Computed values

Q: What does TASK give for O vacancy with 2 added H atoms near the amorphous Al$_{2}$O$_{3}$/amorphous InGa$_{3}$Zn$_{2}$O$_{8}$ interface (at a depth of 1.1 Å in amorphous InGa$_{3}$Zn$_{2}$O$_{8}$ from interface 1) (remark: one site in one model; the glass itself may hold the carrier; includes a wider rearrangement of the stack; the same calculation in HSE06 missed its lab check)?
A: The transition level above valence band of amorphous InGa3Zn2O8 (+2/0) is 2.47 eV.

Task: estimate the HISS result for an O vacancy with added S near the interface of amorphous HfO2 on amorphous InGa3Zn2O8 (0.7 Å into the amorphous InGa3Zn2O8 from interface 1) (remark: one site in one model; a metastable level in HSE06; the glass itself may hold the carrier; includes a wider rearrangement of the stack; its depth differs with its charge; the same calculation in HSE06 missed its lab check).
Answer: transition level above valence band of amorphous InGa3Zn2O8 (+4/+3) 3.26 eV